PBE run on LaScAs2 in R-3m finished: cell volume per atom = 24.9 A^3/atom